According to HSE06, CaRh2GaGe (100) in No. 129 (8.3 Å thin film) has a work function of 3.9 eV.
At the r²SCAN+SOC level, the (001) surface of MnIr4 in I4/m (3.8 Å film) (remark: not the ground state) shows a work function of 5.1 eV.
At the r²SCAN+SOC level, a free-standing 2D crystal of WSeTe shows a work function of 4.7 eV.
At the LDA level, In2Se (0001) in No. 194 (11.3 Å thin film) shows a work function of 3.8 eV.
At the r2SCAN level, a (110) film of Co2PtNi2 (about 7 Å thick (on the ordered crystal's own axes), with Al for the outermost Pt) shows a work function of 4.6 eV.
At the HSE06 level, a film with its surfaces parallel to the (100) planes of Mg2ScSn3 (~9 Å slab cut parallel to the {110} planes of the tetragonal parent structure) shows a work function of 3.9 eV.
According to PBEsol, ThCd2 (10-11) in No. 191 (8.0 Å thin film) has a work function of 3.7 eV.
According to r²SCAN+SOC, the (11-20) surface of V4InC2Sb in P-6m2 (7.7 Å film) has a work function of 4.1 eV.
According to PBEsol, Sc4RhGa3 (110) in No. 123 (7.0 Å thin film) has a work function of 4.0 eV.
At the HSE06 level, ScCo4Sn2Ge4 (001) in No. 121 (4.1 Å thin film) shows a work function of 4.9 eV.
According to BEEF-vdW, Pt5NiGeSi2 (010) in No. 38 (5.8 Å thin film) has a work function of 5.4 eV.
According to r2SCAN, WRu2 (001) in No. 141 (11.7 Å thin film) has a work function of 4.9 eV.
According to N12, YTaN2 (10-10) in No. 166 (4.6 Å thin film) has a work function of 3.3 eV.
According to PBEsol, TiVInC (11-20) in No. 186 (4.6 Å thin film) has a work function of 3.9 eV.
According to r2SCAN, Fe5Co4Ge (100) in No. 12 (23.0 Å thin film) has a work function of 4.3 eV.
At the r2SCAN level, AuZnGe (110) in No. 216 (6.4 Å thin film) shows a work function of 4.6 eV.